Computed values

According to DFT-r2SCAN, an In atom (bonded to 5 O; 2.70 Å from the defect) at interstitial H (charge -1; as H on metal; nearest metals Ga at 1.6 Å, Zn at 2.4 Å, In at 2.7 Å, In at 3.3 Å and In at 3.3 Å) in amorphous mixed oxide of indium, gallium and zinc in the atomic proportions 2:1:1 (remark: such values missed their lab check, which had only other elements; a learned potential made the glass; usually not the lowest form at this charge) has a quadrupole coupling C_Q of ¹¹⁵In of -242 MHz and a field-gradient asymmetry η of 0.81.

At the optB88-vdW//rev-vdW-DF2 level, Si2H6* → SiH3SiH2* + H* on Cu(111) (remark: not checked against measurements; an adsorbate has partly split) shows a reaction energy (each species adsorbed separately) of -0.06 eV.

According to ωB97M-V/SMD//B3LYP-D4 with 12 explicit outer waters, aqueous [ScF6]³⁻ (octahedral, singlet) has a total intrinsic atomic orbital charge on the outer waters of -0.68 e.

According to PBE0-D3(BJ), the gas-phase reaction InMe3(py) → InMe3 + pyridine (py: pyridine) has a In-N distance to the leaving ligand in the reactant of 2.402 Å, a total Wiberg-Mayer bond order to the leaving ligand of 0.33, a relaxed force constant of the bond that breaks of 57 N/m, a Bader charge on the leaving ligand in the reactant of 0.08 e and an electronic dissociation energy to unrelaxed fragments of 83 kJ/mol.

According to B3LYP-D4/C-PCM, the second intermediate in the aqueous cleavage of the Si-O bond of Si(OSiH3)2F-OSiH3 (a cluster model of SiO2) by water (helped by F⁻) (3 further explicit waters, etchant at 1 mol/L, associative path; at this point: adduct) has a Si-O distance (bond to the leaving group) of 1.684 Å.

According to DFT-r2SCAN, interstitial O in RhSi (Pnma) (most stable site, O next to 3 Si and 1 Rh) has a vibrational energy ħω of O in the fixed host (lowest of three modes) of 44 meV, a vibrational energy ħω of O in the fixed host (middle of three modes) of 52 meV and a vibrational energy ħω of O in the fixed host (highest of three modes) of 78 meV.

At the PBEsol + Boltzmann transport with a constant mean free path level, orthorhombic LaAu (Pnma, No. 62) (r2SCAN structure, axes b < c < a) (remark: the same calculation in r2SCAN missed its lab check) shows an apparent carrier density from the size of the mean Hall coefficient at 295 K of 4.02 ×10²² cm⁻³ and a Hall mobility at 295 K per nm of mean free path of 0.638 cm²/(V s).

According to rev-vdW-DF2 on r²SCAN+rVV10 geometries, one HF molecule in hydrogenated amorphous SiCN with 39 atomic percent hydrogen (simulated as Si36N22C28H54) (at one cell's lowest site, centred 1.76 Å from the nearest atom of the undisturbed glass, closest contact H to N 1.41 Å) (remark: not checked against measurements; the glass is a bond-switching model; for the intact gas, which may also react with the glass) has a solution energy (from the free gas, negative if bound) of -0.75 eV.

According to PBEsol on r²SCAN geometries, an Ru atom inserted into amorphous SiBCN containing 8% H (charge +1, Fermi level at mid-gap, mean over cells' lowest sites) (remark: not checked against measurements; the glass is a bond-switching model; the guest binds to a flaw of the glass in some cells; charge or spin leaves the guest in some cells; the glass settled further in some cells) has a solution energy (against bulk Ru) of 1.46 eV and a solution energy (against a free Ru atom) of -6.31 eV.

According to DFT-HSE06, an O vacancy with added 2 H near the interface of amorphous Al2O3 on amorphous InGaZnO4 (2.0 Å into the amorphous Al2O3 from interface 2) (remark: one site in one model; one charge is only metastable; the passivant doesn't stay bonded at the defect; includes a wider rearrangement of the stack; an unsure charge correction; its depth differs with its charge; this method missed its lab check) has a transition level above valence band of amorphous InGaZnO4 (+4/+2) of 2.68 eV.

According to PBEsol on HSE06 geometries, a manganese dopant on a silicon site (Mn_Si) in 4H-silicon carbide (P63mc, No. 186) (4H polytype, charge 0, spin 3/2, on the hexagonal site of Si, about C3v symmetry, nucleus: C with 4 Si at 1.87 to 1.89 Å, 4.76 Å from the atom with the most spin, mean of 3 alike) (remark: may be spin-contaminated) has an isotropic ¹³C hyperfine coupling a of 2.25 MHz, an axial ¹³C hyperfine coupling b (A∥ = a + 2b) of 0.37 MHz and a net spin on the atom (in its Voronoi cell) of 0.008 electrons.

According to binary-encounter-Bethe (BEB) theory on Hartree-Fock orbitals with an ωB97M-V threshold, gaseous NbCl4(NHMe) (name: tetrachloro(methylamido)niobium) (remark: not checked against measurements; Hartree-Fock's electronic state may differ from DFT's) has a peak total electron-impact ionization cross section of 20.4 Å² and an electron energy at the peak of the ionization cross section of 74 eV.

According to transition-state theory on CCSD(T)//PBE0-D3(BJ), the gas-phase reaction Ni(dmap)2 + H2 → NiH(dmap) + Hdmap (dmap: 1-dimethylamino-2-propoxo) (remark: not checked against measurements; the saddle lies below the separated products; a ground state's spin is unsure; the products need a change of spin; oxidative addition wasn't searched) has a log10 of the rate per molecule in s⁻¹ under 100 Pa of the co-reactant (200 °C) of -14.1, a log10 of the rate per molecule in s⁻¹ under 100 Pa of the co-reactant (300 °C) of -10.9 and a log10 of the rate per molecule in s⁻¹ under 100 Pa of the co-reactant (400 °C) of -8.7.

At the DFT-r2SCAN level, an O atom (bonded to 2 In, 1 Ga and 1 Zn at 1.87 to 2.43 Å) in InGaZnO4 (amorphous, low density, 5.53 g/cm³) (defect-free, quenched sample 4) (remark: such values missed their lab check; a learned potential made the glass) shows a quadrupole coupling C_Q of ¹⁷O of -2.72 MHz and a field-gradient asymmetry η of 0.81.

At the RPBE//rev-vdW-DF2 level, the reaction N2H4* → NH2NH* + H* on Ir(111) precovered with 1.2 (MeCp) per nm² (1.61 nm² cell) (remark: the clean surface's cell may differ in width) shows an energy of the transition state less that on the clean surface, both relative to the gas of 0.29 eV.

At the PBE0-D3(BJ) level, the gas-phase reaction Nb(NMe2)5 + H2O → Nb(NMe2)4(OH) + HNMe2 (remark: not checked against measurements; the reactants first form a complex; the barrier from the reactants' complex may be much higher) shows an activation enthalpy at 298 K (one step, from separated reactants) of -8.5 kJ/mol and an activation entropy at 298 K and 1 bar (one step, from separated reactants) of -163 J/(mol K).

At the RPBE//rev-vdW-DF2 level, CH2C(CH)CH* dissociation to CH2CCH* + CH* over the Ru/Si-terminated CsCl-type RuSi(110) slab shows an activation barrier from the adsorbed reactant of 1.05 eV.

At the rev-vdW-DF2 level, Ru(C2H5)(CO)* → Ru(C2H5)* + CO* on Ru(0001) shows a Ru-C distance in the transition state (breaking bond) of 2.31 Å, a magnitude of the transition state's imaginary frequency (rigid slab) of 175 cm-1, a net Bader charge on the adsorbate in the transition state of -0.24 e and a zero-point correction to the forward barrier of -0.02 eV.

According to DFT-r2SCAN, O on Ge's site in diamond-cubic Ge (Fd-3m) (in its lowest form at each charge) has a transition level above valence band (0/-1) of 0.16 eV, a pressure coefficient of the transition level's height above the valence band (0/-1) of 12 meV/GPa and a pressure coefficient of the transition level's depth below the conduction band (0/-1) of 35 meV/GPa. Experiment gives Ge (Fd-3m) a defect level above the valence band of 0.3 eV (for O, acceptor (0/-), substitutional).

According to r²SCAN+rVV10, monoclinic (P21/c) ZrO2 with In on 6.25% of the cation sites and compensating vacancies on 1.56% of the O sites (clamped to the polar phase's (111) plane at +2% biaxial strain, in its own lowest orientation, one quasi-random Zr30In2O63 cell) (remark: not checked against measurements) has a shortest edge of the pseudocubic cell of 4.985 Å, a middle edge of the pseudocubic cell of 5.146 Å and a longest edge of the pseudocubic cell of 5.337 Å.

At the ωB97M-V/C-PCM//B3LYP-D4 level, the aqueous cleavage of the Si-O bond of Si(CH2SiH3)(OH)2-OSiH3 (a cluster model of a low-k film or a silane's monolayer) by HF2⁻ (3 further explicit waters, etchant at 1 mol/L, associative path) (remark: this method missed its lab check) shows a Gibbs energy of the product complex relative to the separated reactants (25 °C) of 15.8 kJ/mol.

At the rev-vdW-DF2//r²SCAN+rVV10 level, the etch step (*CH2)(*O)2SiF + H(g) → (*O)2SiF• + *CH3 (H• breaking the Si-C back bond, from the C side; CH2 in place of one of the site's O neighbours) on α-cristobalite SiO2(101) with 4.9 single silanols per nm² (1.63 nm² cell) (remark: r2SCAN+rVV10 missed its lab check on barriers; semilocal DFT tends to lower or remove radicals' barriers; the product probably lies well above its usual form) shows a reverse barrier of 1.05 eV.

At the HISS level, one N atom replacing one O atom in amorphous In-Zn oxide (In:Zn atomic ratio 1:5) (at an O site originally bonded to Zn at 1.94 Å, Zn at 1.94 Å, Zn at 2.03 Å, Zn at 2.14 Å) (remark: a learned potential made the glass; not checked against measurements, and a related check on crystals missed; one site in one model) shows a reaction energy of filling the O vacancy (negative if favourable) (from ½N2, charge 0 when empty and -1 when filled, Fermi level at the conduction band minimum) of 0.79 eV and a reaction energy of filling the O vacancy (negative if favourable) (from ½N2, charge +2 when empty and -1 when filled, Fermi level at the conduction band minimum) of 1.18 eV.

According to DFT-r2SCAN, A15 Nb3Si (Pm-3n) (remark: the lattice has imaginary phonons at 295 K in one or more functionals) has a lattice constant a of 5.099 Å. Measurements on Nb3Si (Pm-3n) find a = 5.12 Å (A15, metastable, made by explosive compression).